{"formula": "I-substituted β-Ga2O3 (C2/m, I on O sites, I/(I+O) = 5.56 at.%, 3.2×10²¹ cm⁻³)", "case": "periodic array of neutral dopants, site beside 3 Ga (1 of them tetrahedral), at the undoped r2SCAN lattice, no spin-orbit coupling", "xc": "TASK on r2SCAN geometries", "remark": "not checked against measurements; the valence band edge is ill-defined", "calculated mean energy of the third-lowest impurity band in the gap (above the valence band edge) [eV]": 1.09, "calculated bottom of the third-lowest impurity band in the gap (above the valence band edge) [eV]": 0.94, "calculated top of the third-lowest impurity band in the gap (above the valence band edge) [eV]": 1.28, "filling of the third-lowest impurity band in the gap [%]": 100, "share on I of the third-lowest impurity band in the gap [%]": 44, "share on I's neighbors of the third-lowest impurity band in the gap [%]": 3}